Sn$_{3}$HgSbP (P2$_{1}$/m, #11)
functional: r2SCAN meta-GGA
density ρ: 7.04 g/cc
E$_{hull}$ (compound itself excluded from the hull): 99 meV atom⁻¹
cohesive energy: 2.62 eV per atom
DOS at E$_{F}$: 0.28 per eV per atom